Calculated properties

K2FeS2F (space group P-3m1) by r2SCAN meta-GGA => magnetization M 0.00 μB/atom
rubidium gallium hydride (RbGaH2) (space group Pnma) by HSE06 hybrid DFT => theoretical Eg^dir 2.20 eV
sodium yttrium vanadium oxide (Na3YV2O8) (space group P-3m1) by r2SCAN+rVV10 => theoretical band gap Eg 3.82 eV
barium lead oxide (Ba3PbO5) (space group P4/mmm) by r2SCANh => magnetization M 0.00 μB/atom
rubidium sodium oxide (RbNaO) (space group P4/nmm) by DFT (PBEsol) => theoretical band gap Eg 2.24 eV
Ni6MnO8 (space group Cm) by r2SCAN+U => magnetization M 0.20 μB/atom
magnesium tantalum nitride (Mg2TaN3) (space group C2/m) by r2SCAN meta-GGA => bulk modulus 200 GPa
NaZnP (space group P4/nmm) by r2SCAN meta-GGA => density 3.57 g/cm3, decomposition energy ΔEd (compound minus competing phases) 21 meV/atom